Computed values

We ran r²SCAN+rVV10 on polar orthorhombic (Pca21) Hf$_{0.5}$Zr$_{0.5}$O$_{2}$ with Al on 6.25% of the cation sites and compensating vacancies on 1.56% of the O sites (epitaxially strained to the (001) plane of the polar phase at -3% biaxial strain, in its own lowest-energy orientation, single Hf$_{15}$Zr$_{15}$Al$_{2}$O$_{63}$ SQS) and found that its effective coordination number of Al is 5.1, its mean bond length of Al is 1.901 Å, its effective coordination number of Hf is 6.6, its mean bond length of Hf is 2.118 Å, its effective coordination number of Zr is 6.5 and its mean bond length of Zr is 2.126 Å.
When B at the fcc Ir Σ7 (321)[-111] symmetric tilt GB (areal solute density 1/0.83 nm⁻²) is calculated with r²SCAN (remark: only its sign was checked against measurements), the Rice-Wang change in the work of separation per solute atom (negative if embrittling) (solute left where the cleavage finds it) is -0.08 eV and the change in the work of separation per area (solute left where the cleavage finds it) is -0.02 J/m².
We ran r²SCAN on an O atom (bonded to 1 In, 1 Ga and 1 Zn; 3.89 Å from the defect) at interstitial H (charge -1; as a hydroxyl; nearest metals In at 2.4 Å, In at 2.5 Å, Zn at 2.6 Å, Zn at 2.8 Å and Ga at 3.1 Å) in amorphous InGaZnO4 of low density (5.24 g/cm³) (remark: not checked against measurements; a learned potential made the glass; metals trap two of the electrons, and in HSE06 such forms are almost never as stable as charge +1; includes a lasting rearrangement of the glass; without the cell's charged background, about 0.2 eV higher per unit of positive charge; with the core hole its sign may differ) and found that its initial-state O 1s binding-energy shift (relative to its element's mean in the defect-free film) is -0.19 eV and its initial-state O 1s binding-energy shift (relative to the same atom without the defect) is -0.36 eV.
We ran r²SCAN+rVV10//rev-vdW-DF2 on cleavage of chlorine from surface-bound SiBrCl, with SiBr and Cl both staying adsorbed, on TaSi$_{2}$(10-12) terminated by silicon (remark: the same calculation in rev-vdW-DF2 missed its lab check; the saddle is mainly another motion than the bond's breaking) and found that its activation barrier from the adsorbed reactant is 0.28 eV.